First-principles data

According to HSE06, orthorhombic Hf2Ta2CN2 (Imm2) has a density of states N(E) averaged over approximately E_F ± 0.2 eV of 0.244 states/eV per atom, a polycrystalline shear modulus in the Voigt-Reuss-Hill approximation of 156.4 GPa, a Hill Young's modulus E_H of 392.9 GPa, a Voigt-Reuss-Hill Poisson ratio ν_VRH of 0.256, a longitudinal sound velocity v_l (polycrystalline) of 5.791 km/s and a transverse acoustic velocity v_T in polycrystalline form of 3.317 km/s.
At the PET-OMAD-S+D3(BJ) (machine-learned potential) level, rhombohedral ordered Ga0.75Al0.25N (R3m) shows a lowest optical-branch frequency at the BZ center (negative for an imaginary mode) of 100.9 cm-1, an isotropic average of the lattice thermal conductivity tensor at room temperature of 122.2 W m⁻¹ K⁻¹, a basal-plane (⊥ c) lattice thermal conductivity at room temperature of 143.7 W m⁻¹ K⁻¹ and a κ_l,avg (300 K, no isotope scattering) of 135.1 W m⁻¹ K⁻¹.